{"formula": "4H-SiC", "case": "pair made of silicon-site phosphorus and a silicon vacancy, 4H structure, defect charge -1, electron spin 1, one hexagonal and one quasicubic Si lattice site, nearly Cs-symmetric", "xc": "DD-PBE0 on HSE06 geometries", "sum of C atomic spin populations [electrons]": 1.88, "sum of P atomic spin populations [electrons]": 0.00, "sum of Si atomic spin populations [electrons]": 0.12}